Calculated properties

crystal  symmetry  system  theory  result
Y2CF2  P-3m1  -  r²SCAN+D3(BJ)  volume per atom 14.6 Å^3/atom
Ga₈NAs₇  R3  neutral Ga vacancy (V_Ga) (site 3 of 4), 32-atom supercell, elemental reference states  r²SCAN  E_form 2.10 eV